Computed values

* Zr6CO2 (P-31m): OFR2 computed band gap 0.00 eV
* MgPd3P, (010) slab, ~8 Å thick, indexed on the ordered crystal's axes: OFR2 computed band gap 0.00 eV
* (010) Cu2HgSiS3Se surface (Cm), d_slab = 3.9 Å: r2SCAN meta-GGA computed band gap 1.17 eV
* Y4ScAg5 (P4/mmm): HSE06 hybrid DFT computed band gap 0.00 eV
* (100) α-V2O5 surface, d_slab = 3.5 Å: DFT-LDA computed band gap 2.40 eV; vs observed: bulk V2O5 (Pmmn): band gap = 2.2 eV (indirect)
* (010) Cs2PbSn2Te4 surface (C2/m), d_slab = 8.8 Å: HSE06 hybrid DFT computed band gap 1.51 eV
* Sn4Cd3HgSe8 (R3m): SCAN0 computed band gap 1.64 eV
* (010) MgCdZnTe3 surface (Cm), d_slab = 6.7 Å: HISS+SOC computed band gap 2.75 eV
* Zn2Cd4S5Se (P1): r2SCAN+D3(BJ)-ATM computed band gap 1.71 eV
* (110) Cs2GeBr6 surface (Fm-3m), d_slab = 11.3 Å: HSE06 hybrid DFT computed band gap 2.25 eV
* Rb2Se5 (C2/m), (010) surface, 12.7 Å film: HSE06 hybrid DFT computed band gap 1.61 eV
* (010) ZrPdSn surface (Pnma), d_slab = 9.0 Å: HSE12s computed band gap 0.00 eV
* BeTlCl3 (C2/m): r2SCAN meta-GGA computed band gap 4.55 eV
* AgGaP2Se4S2 (C2): LDA (VWN) computed band gap 0.58 eV
* (110) Zr4Ru surface (I4/m), d_slab = 11.0 Å: r2SCAN meta-GGA computed band gap 0.00 eV
* KNbO3 (Pm-3m): HSE06 hybrid DFT computed band gap 2.86 eV